{"formula": "LaHS2(010) surface", "sg": "P21/m, no. 11", "case": "t_film = 13.2 Å", "xc": "BLYP", "E_vac − E_CBM [eV]": 2.61}
{"formula": "silicon monotelluride", "sg": "Cmc21, no. 36", "case": "2D sheet, 1 layer thick", "xc": "HISS+SOC", "E_vac − E_CBM [eV]": 3.65}
{"formula": "Cs2K2HgSb2(11-20) surface", "sg": "R-3m, no. 166", "case": "t_film = 15.2 Å", "xc": "HISS", "E_vac − E_CBM [eV]": 2.03}
{"formula": "Ga3NPAs(100) surface", "sg": "Imm2, no. 44", "case": "t_film = 5.5 Å", "xc": "DFT (r2SCAN)", "E_vac − E_CBM [eV]": 4.63}
{"formula": "MgPb3S4(11-20) surface", "sg": "R-3m, no. 166", "case": "t_film = 10.1 Å", "xc": "HISS", "E_vac − E_CBM [eV]": 3.80}
{"formula": "thenardite-type cadmium orthosilicate(001) surface", "case": "t_film = 5.9 Å", "xc": "r2SCAN+D3(BJ)-ATM", "E_vac − E_CBM [eV]": 5.09}
{"formula": "In2Ga2N3As(010) surface", "sg": "Cm, no. 8", "case": "t_film = 5.1 Å", "xc": "hybrid DFT (HSE06)", "E_vac − E_CBM [eV]": 4.25}
{"formula": "Hg3STe2", "sg": "Cmc21", "case": "(100) surface, 6.7 Å film", "xc": "DFT (r2SCAN)", "E_vac − E_CBM [eV]": 4.17}
{"formula": "In2SeS(110) surface", "sg": "Pmn21, no. 31", "case": "t_film = 3.8 Å", "xc": "HSE12", "E_vac − E_CBM [eV]": 4.33}
{"formula": "4H-germanium(10-11) surface", "sg": "P63/mmc, no. 194", "case": "H-passivated thin film, t = 7.6 Å", "xc": "DFT-PBEsol", "E_vac − E_CBM [eV]": 3.55}
{"formula": "K2CuCoH6(11-20) surface", "sg": "P-3m1, no. 164", "case": "t_film = 8.3 Å", "xc": "DFT-PBEsol", "E_vac − E_CBM [eV]": 2.47}
{"formula": "antimony trisulfide", "sg": "P-1, no. 2", "case": "2D sheet, 2 ML", "xc": "DFT (LDA)", "E_vac − E_CBM [eV]": 3.71}
{"formula": "BPSe4", "sg": "I-4", "case": "(100) surface, 8.4 Å film", "xc": "DFT-PBEsol", "E_vac − E_CBM [eV]": 5.22}
{"formula": "SrCaZnP2(100) surface", "sg": "Cmc21, no. 36", "case": "t_film = 8.2 Å", "xc": "HSE03", "E_vac − E_CBM [eV]": 2.68}
{"formula": "Pb5SnTe6(010) surface", "sg": "C2/m, no. 12", "case": "t_film = 20.4 Å", "xc": "DFT-PBEsol", "E_vac − E_CBM [eV]": 4.12}
{"formula": "BaAgSbSe3", "sg": "P21/m", "case": "(010) surface, 6.3 Å film", "xc": "DFT (r2SCAN)", "E_vac − E_CBM [eV]": 3.61}
{"formula": "CuNiSbS3(010) surface", "sg": "P212121, no. 19", "case": "t_film = 3.7 Å", "xc": "DFT (r2SCAN)", "E_vac − E_CBM [eV]": 5.11}
{"formula": "In3GaTe2Se2", "sg": "Pm, no. 6", "case": "2D sheet, 1 layer thick", "xc": "MVS", "remark": "doubtful", "E_vac − E_CBM [eV]": 4.13}
{"formula": "Bi2O3", "sg": "Pbcn", "case": "(010) surface, 5.2 Å film", "xc": "hybrid DFT (HSE06)", "E_vac − E_CBM [eV]": 1.66}
{"formula": "MgZn2Te3(100) surface", "sg": "I-4m2, no. 119", "case": "t_film = 8.7 Å", "xc": "DFT-PBEsol", "E_vac − E_CBM [eV]": 3.45}
{"formula": "Ge2O3", "case": "substitutional sulfur impurity at the oxygen site in a sheet, 1-in-18 replacement", "xc": "rMS-RPBEl", "remark": "doubtful", "E_vac − E_CBM [eV]": 2.19}
{"formula": "barite (barium sulfate)", "case": "(001) surface plane, t_film = 3.6 Å", "xc": "DFT-PBEsol", "E_vac − E_CBM [eV]": 1.86}
{"formula": "inverse perovskite Ba3GeO(100) surface", "sg": "Pnma, no. 62", "case": "t_film = 7.5 Å", "xc": "DFT-PBEsol", "E_vac − E_CBM [eV]": 1.72}
{"formula": "Cs2Al2P2S(010) surface", "sg": "C2/m, no. 12", "case": "t_film = 5.9 Å", "xc": "DFT (r2SCAN)", "E_vac − E_CBM [eV]": 2.05}
{"formula": "Ba2ThS6(100) surface", "sg": "P42/nmc, no. 137", "case": "t_film = 10.9 Å", "xc": "DFT-PBEsol", "E_vac − E_CBM [eV]": 3.41}
{"formula": "CoI3", "sg": "C2/m, no. 12", "case": "2D sheet, 1 layer thick", "xc": "hybrid DFT (HSE06)", "E_vac − E_CBM [eV]": 4.15}
{"formula": "AgCuAl2Te4", "sg": "I-42m", "case": "(100) surface, 6.1 Å film", "xc": "DFT (r2SCAN)", "E_vac − E_CBM [eV]": 4.39}
{"formula": "GdSeO3Cl(010) surface", "sg": "Pnma, no. 62", "case": "t_film = 7.0 Å", "xc": "hybrid DFT (HSE06)", "E_vac − E_CBM [eV]": 2.32}
{"formula": "Sc2Ge2Se5(010) surface", "sg": "Cm, no. 8", "case": "t_film = 10.9 Å", "xc": "hybrid DFT (HSE06)", "E_vac − E_CBM [eV]": 3.29}
{"formula": "O3-type sodium cobalt oxide(11-20) surface", "case": "t_film = 5.8 Å", "xc": "LDA+U", "E_vac − E_CBM [eV]": 4.74}
{"formula": "Re2SSe3", "sg": "P-1, no. 2", "case": "2D sheet, 1 layer thick", "xc": "HSE06+D3", "E_vac − E_CBM [eV]": 3.84}
{"formula": "Sr2SnS3(001) surface", "sg": "C2/c, no. 15", "case": "t_film = 15.9 Å", "xc": "DFT (r2SCAN)", "E_vac − E_CBM [eV]": 1.43}